{"formula": "BeNa2Se4Si", "sg": "I-42m", "xc": "DFT-r2SCAN", "ρ [g/cc]": 3.86, "cohesive energy of the solid [eV per atom]": 3.54}